{"formula": "TaNb3", "sg": "Fm-3m", "case": "-2% biaxial strain in the (001) plane", "xc": "DFT-PBEsol", "density of electronic states g(E) within roughly 0.2 eV on either side of the Fermi level [states/eV per atom]": 1.398, "⟨vF⟩ [10⁵ m/s]": 5.408, "strain-induced change in total energy [meV atom⁻¹]": 12.29, "⟨σ∥⟩ (tension positive) [GPa]": -5.418}
{"formula": "WReS2Se2", "sg": "P3m1", "xc": "r²SCAN+D3(BJ)", "density of electronic states g(E) within roughly 0.2 eV on either side of the Fermi level [states/eV per atom]": 0.603}
{"formula": "tetragonal Fe3Ag2Co3Ga2", "sg": "P4mm", "xc": "DFT-PBE", "density of electronic states g(E) within roughly 0.2 eV on either side of the Fermi level [states/eV per atom]": 0.622, "spin polarization ratio near the Fermi energy [%]": -44.49, "max. atomic spin moment ms [Bohr magnetons]": 2.792}
{"formula": "trigonal Ru3Ni2", "sg": "P-3m1", "xc": "DFT-r2SCAN", "density of electronic states g(E) within roughly 0.2 eV on either side of the Fermi level [states/eV per atom]": 1.121}
{"formula": "hexagonal Mo", "sg": "P63/mmc", "xc": "DFT-PBEsol", "density of electronic states g(E) within roughly 0.2 eV on either side of the Fermi level [states/eV per atom]": 1.317, "⟨vF⟩ [10⁵ m/s]": 5.145, "structural energy difference ΔE relative to the bcc phase [meV atom⁻¹]": 454.8}
{"formula": "hexagonal Pd3Co3GeSi2", "sg": "P-6", "xc": "RPBE", "density of electronic states g(E) within roughly 0.2 eV on either side of the Fermi level [states/eV per atom]": 0.879, "spin polarization ratio near the Fermi energy [%]": -52.40, "max. atomic spin moment ms [Bohr magnetons]": 0.671}
{"formula": "hexagonal WSbI", "sg": "P-6m2", "xc": "rev-vdW-DF2", "density of electronic states g(E) within roughly 0.2 eV on either side of the Fermi level [states/eV per atom]": 0.923}
{"formula": "monoclinic Ti2Ni2GeSi3", "sg": "Pm", "case": "+3% equibiaxial strain in (001), other strain components zero", "xc": "DFT-PBE", "density of electronic states g(E) within roughly 0.2 eV on either side of the Fermi level [states/eV per atom]": 0.671, "strain-induced change in total energy [meV atom⁻¹]": 21.40, "⟨σ∥⟩ (tension positive) [GPa]": 7.577}
{"formula": "tetragonal HfTi2Si2", "sg": "I4/mmm", "case": "at the lattice parameters of HfNi2Si2", "xc": "DFT-PBEsol", "density of electronic states g(E) within roughly 0.2 eV on either side of the Fermi level [states/eV per atom]": 0.628}
{"formula": "tetragonal Ba2ScVN4", "sg": "P4mm", "case": "-3.6% equibiaxial strain in (100), other strain components zero", "xc": "DFT-PBE", "density of electronic states g(E) within roughly 0.2 eV on either side of the Fermi level [states/eV per atom]": 0.163, "strain-induced change in total energy [meV atom⁻¹]": 29.74, "⟨σ∥⟩ (tension positive) [GPa]": -8.516}
{"formula": "orthorhombic BaCaAu2Si2", "sg": "Pmm2", "case": "under uniaxial strain of -4.5% in the [001] direction, other dimensions fixed", "xc": "DFT-PBE", "density of electronic states g(E) within roughly 0.2 eV on either side of the Fermi level [states/eV per atom]": 0.534}
{"formula": "tetragonal La2RuCuSb4", "sg": "P-4m2", "case": "(100)-plane biaxial strain: +1%", "xc": "DFT-PBE", "density of electronic states g(E) within roughly 0.2 eV on either side of the Fermi level [states/eV per atom]": 0.747, "spin polarization ratio near the Fermi energy [%]": 1.47, "max. atomic spin moment ms [Bohr magnetons]": 0.216, "strain-induced change in total energy [meV atom⁻¹]": 1.487, "⟨σ∥⟩ (tension positive) [GPa]": 0.933}
{"formula": "TlAgSe", "sg": "P4/mmm", "case": "at 15 GPa", "xc": "WC", "density of electronic states g(E) within roughly 0.2 eV on either side of the Fermi level [states/eV per atom]": 0.356}
{"formula": "rhombohedral HgAlO2", "sg": "R-3m", "case": "at a pressure of 8 GPa", "xc": "DFT-PBE", "density of electronic states g(E) within roughly 0.2 eV on either side of the Fermi level [states/eV per atom]": 0.327, "⟨vF⟩ [10⁵ m/s]": 3.914}
{"formula": "monoclinic TiVGe2Si2", "sg": "C2", "case": "shear strain of +1.2% between the [010] and [100] directions", "xc": "DFT-r2SCAN", "density of electronic states g(E) within roughly 0.2 eV on either side of the Fermi level [states/eV per atom]": 0.340, "strain-induced change in total energy [meV atom⁻¹]": 0.715, "shear component of the stress tensor [GPa]": 1.352}
{"formula": "hexagonal NbReSe4", "sg": "P-6m2", "xc": "r²SCAN+rVV10", "density of electronic states g(E) within roughly 0.2 eV on either side of the Fermi level [states/eV per atom]": 0.742}
{"formula": "orthorhombic Ni3Cd3AlAs", "sg": "Pmm2", "xc": "DFT-r2SCAN", "density of electronic states g(E) within roughly 0.2 eV on either side of the Fermi level [states/eV per atom]": 0.353}
{"formula": "ZrTa2TiSi4", "sg": "Pmm2", "case": "+0.75% uniaxial strain along [010]", "xc": "DFT-PBE", "density of electronic states g(E) within roughly 0.2 eV on either side of the Fermi level [states/eV per atom]": 0.543, "strain-induced change in total energy [meV atom⁻¹]": 0.357, "σ (uniaxial, tension positive) [GPa]": 0.879}
{"formula": "orthorhombic CoGe2", "sg": "Cmmm", "xc": "DFT (LDA)", "density of electronic states g(E) within roughly 0.2 eV on either side of the Fermi level [states/eV per atom]": 0.664}
{"formula": "L12 PdFe3", "sg": "Pm-3m", "xc": "DFT-PBE", "density of electronic states g(E) within roughly 0.2 eV on either side of the Fermi level [states/eV per atom]": 1.117, "spin polarization ratio near the Fermi energy [%]": -76.24, "polycrystalline shear modulus in the Voigt-Reuss-Hill approximation [GPa]": 20.64, "Young's modulus (Voigt–Reuss–Hill average) [GPa]": 59.39, "elastic stiffness constant C11 [GPa]": 166.1, "elastic stiffness constant C12 [GPa]": 159.6}
{"formula": "AgAl3", "sg": "Pm-3m", "xc": "r²SCAN+rVV10", "density of electronic states g(E) within roughly 0.2 eV on either side of the Fermi level [states/eV per atom]": 0.322, "⟨vF⟩ [10⁵ m/s]": 13.53}
{"formula": "Hf2Cr3CN4", "sg": "R-3m", "case": "on the lattice of Hf2Ti3CN4", "xc": "rSCAN", "density of electronic states g(E) within roughly 0.2 eV on either side of the Fermi level [states/eV per atom]": 0.206, "spin polarization ratio near the Fermi energy [%]": 25.75, "max. atomic spin moment ms [Bohr magnetons]": 2.922}
{"formula": "rhombohedral CuSbTe2", "sg": "R-3m", "xc": "r²SCAN+D3(BJ)-ATM+SOC", "density of electronic states g(E) within roughly 0.2 eV on either side of the Fermi level [states/eV per atom]": 0.330, "⟨vF⟩ [10⁵ m/s]": 8.403}
{"formula": "hexagonal AuZn3B", "sg": "P6/mmm", "case": "at a pressure of 6 GPa", "xc": "DFT-PBE", "density of electronic states g(E) within roughly 0.2 eV on either side of the Fermi level [states/eV per atom]": 0.176}
{"formula": "hexagonal NaZnP", "sg": "P63mc", "case": "at the lattice parameters of NaSnP", "xc": "PBE+D3(BJ)", "density of electronic states g(E) within roughly 0.2 eV on either side of the Fermi level [states/eV per atom]": 0.134}
{"formula": "orthorhombic CoPtCu2", "sg": "Pmmm", "xc": "DFT-PBEsol", "density of electronic states g(E) within roughly 0.2 eV on either side of the Fermi level [states/eV per atom]": 1.142, "⟨vF⟩ [10⁵ m/s]": 2.581, "spin polarization ratio near the Fermi energy [%]": -71.27, "max. atomic spin moment ms [Bohr magnetons]": 1.727}
{"formula": "hexagonal Hf", "sg": "P6/mmm", "xc": "PBE+SOC", "density of electronic states g(E) within roughly 0.2 eV on either side of the Fermi level [states/eV per atom]": 0.850}
{"formula": "β-Nb2N", "case": "(0001)-plane biaxial strain: -1.2%", "xc": "DFT (LDA)", "density of electronic states g(E) within roughly 0.2 eV on either side of the Fermi level [states/eV per atom]": 0.374}
{"formula": "tetragonal PtAl2", "sg": "I4/mmm", "xc": "DFT-PBE", "density of electronic states g(E) within roughly 0.2 eV on either side of the Fermi level [states/eV per atom]": 0.242, "⟨vF⟩ [10⁵ m/s]": 9.614}
{"formula": "NiAgAl2", "sg": "R3m", "case": "+3% biaxial strain in the (0001) plane, other dimensions held", "xc": "PW91", "density of electronic states g(E) within roughly 0.2 eV on either side of the Fermi level [states/eV per atom]": 0.543, "⟨vF⟩ [10⁵ m/s]": 5.152, "⟨σ∥⟩ (tension positive) [GPa]": 5.918}
{"formula": "niccolite (NiAs)", "case": "starting from the P63/mmc structure", "xc": "DFT-r2SCAN", "density of electronic states g(E) within roughly 0.2 eV on either side of the Fermi level [states/eV per atom]": 0.485, "⟨vF⟩ [10⁵ m/s]": 5.999}
{"formula": "tetragonal MnPtAs", "sg": "P42/mmc", "case": "at the lattice parameters of MnPtSb", "xc": "rev-vdW-DF2", "density of electronic states g(E) within roughly 0.2 eV on either side of the Fermi level [states/eV per atom]": 0.475, "spin polarization ratio near the Fermi energy [%]": -14.70, "max. atomic spin moment ms [Bohr magnetons]": 4.078}